| compound | space group | system | method | remark | result |
|---|---|---|---|---|---|
| magnesium zinc telluride Mg3ZnTe4 | P1 | - | r²SCAN+rVV10 | - | formation enthalpy -0.89 eV/atom |
| Fe4Rh3 intermetallic | R-3m | (01-12) surface | r²SCAN | - | surface energy γ 2.24 J m⁻² |
| silver magnesium sulfide Ag6MgS4 | P42/nmc | - | r²SCAN | - | net magnetic moment μ 0.00 Bohr magnetons per atom |
| silver zinc indium sulfide AgZn2InS4 | I-42m | (102) surface | r²SCAN+rVV10 | - | surface energy γ 0.62 J m⁻² |
| B27 YCu | - | (102) surface | r²SCAN | on (102), next to Y | activation barrier Ea for CH4(ads) dissociation calculated with the r2SCAN functional 0.74 eV; Ea(CH4(g) dissociative adsorption, r2SCAN) 0.539 eV; r2SCAN final-state (FS) energy of CH4 split into neighbouring adsorbates -1.20 eV; r2SCAN TS energy for CH4 dissociation relative to the gas-phase molecule and clean surface 0.54 eV |
| TlIn5S6 | P21/m | neutral In vacancy | r²SCAN | - | total magnetic moment change ΔM upon vacancy formation 0.00 μB |
| CaAcTl2 intermetallic | Fm-3m | - | r²SCAN | - | rigidity modulus 14 GPa; Young's modulus of elasticity 37 GPa |
| BaZrTeO6 | P-31c | - | r²SCAN+rVV10 | - | incompressibility 92 GPa |